crystal  symmetry  system  method  remark  result
4H-SiC  P63mc  Tc on Si's site, 4H polytype, charge +1, spin 1, on the quasi-cubic site of Si, about C3v symmetry, nucleus: C with 4 Si at 1.87 to 1.89 Å, 4.38 Å from the atom with the most spin, mean of 6 alike  PBEsol on HSE06 geometries  -  ¹³C Fermi contact term a 1.11 MHz; b(¹³C) (where A∥ = a + 2b) 0.41 MHz; integrated spin magnetization in the atom's Voronoi volume 0.005 electrons
C  Fd-3m  Be on C's site next to O on C's site, charge -1, spin 1/2, about Cs symmetry, nucleus: C with 4 C at 1.53 to 1.55 Å, 2.32 Å from the atom with the most spin, mean of 2 alike  HSE06  -  ¹³C Fermi contact term a 43.5 MHz; b(¹³C) (where A∥ = a + 2b) 4.45 MHz; integrated spin magnetization in the atom's Voronoi volume 0.039 electrons; s-orbital spin population in the atom's PAW sphere 0.006 electrons; N_p↑ − N_p↓ in the atom's PAW sphere 0.021 electrons
monoclinic O2Zr  -  complex of hafnium incorporated on the zirconium sublattice and carbon incorporated on the oxygen sublattice (Hf_Zr–C_O), charge -1, spin 1/2, on the O site with 4 Zr at a mean 2.21 Å, about C1 symmetry, nucleus: C with 3 Zr at 2.17 to 2.27 Å and 1 Hf at 2.23 Å, part of the defect and with the most spin  r2SCAN on HSE06 geometries  this charge is never the stable one; in a test radical the isotropic part was over 25% off the all-electron value  ¹³C Fermi contact term a 73.7 MHz; b(¹³C) (where A∥ = a + 2b) 59.6 MHz